First-principles data

## H interstitial near the m-ZrO2(001)/a-SiO2 interface, 0.4 Å into the amorphous SiO2 from interface 1, bonded to 1 O at charge +1, bonded to 2 Zr at charge -1
HISS results
remark: one site in one model; a metastable level in HSE06; the H stays a proton, with its electrons on the stack's own atoms; the same calculation in HSE06 missed its lab check
(+1/0) charge transition level above the VBM of monoclinic ZrO2: 5.74 eV